At the PET-OMat-S (machine-learned potential) level, WRuCoIr [Pmmm, no. 47] shows a frequency of the lowest Γ-point optical mode (negative values denote imaginary frequencies) of 90.92 cm-1.